Simulation summary

Formula & Symmetry & Method & Compression modulus [GPa] \\
\hline
Ca$_{3}$YCoHf$_{5}$Ti$_{6}$O$_{28}$ & P1, #1 & r2SCAN+rVV10 & 195 \\
Al$_{3}$B$_{5}$ & R$\bar{3}$m, #166 & r2SCAN & 180 \\
Zr3ON & R-3 & r2SCAN & 195 \\
LiTlGaSbO$_{6}$ & R3, #146 & r2SCAN+rVV10 & 164 \\
Ga$_{3}$Hf$_{4}$N$_{4}$Cl$_{4}$ & P$\bar{1}$, #2 & r2SCAN+rVV10 & 48 \\
TiTe$_{5}$ & Cmcm, #63 & r2SCAN+rVV10 & 26 \\
Li$_{2}$FeAuO$_{4}$ & P2/m, #10 & r2SCAN+U & 96 \\
Cs2BaPbF6 & P21/c & r2SCAN+rVV10 & 42 \\
AgGa2AsS2 & I-4m2 & r2SCAN & 68 \\
HgCd$_{2}$BeTe$_{4}$ & Pmm2, #25 & r2SCAN+rVV10 & 46 \\
LiGa4As3Te2 & I-4m2 & r2SCAN+rVV10 & 52 \\
CsCu$_{2}$VO$_{4}$ & I$\bar{4}$2d, #122 & r2SCAN+U & 15 \\